{"compound": "hexagonal lanthanum(III) oxide", "space_group": "P-3m1, No. 164", "system": "Y–Y complex (Y_{La}–Y_{La}), charge +1, spin 1/2, about Cs symmetry, nucleus: La with 7 O at 2.31 to 3.07 Å, 3.07 Å from the atom with the most spin, mean of 2 alike", "method": "PBEsol on HSE06 geometries", "remark": "the isotropic part lacks core polarization", "isotropic ¹³⁹La hyperfine coupling a [MHz]": -6.00, "axial ¹³⁹La hyperfine coupling b (A∥ = a + 2b) [MHz]": 3.93}
{"compound": "wurtzite GaN with 25% Be and 25% Zr on the cation sublattice", "system": "stress-free, one quasi-random Ga24Be12Zr12N48 cell, uniform polarization reversal through the layered hexagonal structure", "method": "r²SCAN+rVV10", "volume per cation site (at the transition state) [Å³]": 22.52, "c/a ratio (at the transition state)": 1.423, "calculated band gap (at the transition state) [eV]": 1.24}
{"compound": "gaseous InCl2(OCH2CF3)", "system": "name: dichloro(2,2,2-trifluoroethoxo)indium", "method": "G0W0@ωB97X-D3(BJ)//ωB97X-D3(BJ)", "binding energy of occupied level 1 (counted from the highest, with levels of like energy grouped) [eV]": 11.2}
{"compound": "uncovered (110) face of molybdenum", "system": "band of the C-H stretch of CH3 bonded to C (the lower in wavenumber of 2 such; one mode per cell) at the reacting site after the step ZnEt2 → ZnEt* + Et*, 1.1 nm² cell", "method": "rev-vdW-DF2", "remark": "not checked against measurements; the product may have lower forms", "infrared intensity (per cell, field normal to the surface) [km/mol]": 4.5}